Computed values

We ran BKS (force field) on α-cristobalite SiO₂ (remark: doubtful) and found that its energy relative to the I4̄2d phase is -27.18 meV atom⁻¹.